Simulation summary

- α-Al2O3, vacancy-magnesium pair (V_{O}–Mg_{Al}), spin-1/2 center with charge 0 and roughly C1 symmetry: r2SCAN on HSE06 geometries total aluminum spin population 0.51 electrons, total magnesium spin population 0.17 electrons, total oxygen spin population 0.32 electrons